PET-MAD-S 1.6 (machine-learned potential) gives Pd<sub>4</sub>Ru<sub>3</sub> in C2/m, #12 a volume of 14.3 Å³ per atom.

HISS predicts that the (11-20) surface of MgYAlGe2 in P3m1 (4.2 Å film) has a calculated smallest direct gap of 1.364 eV.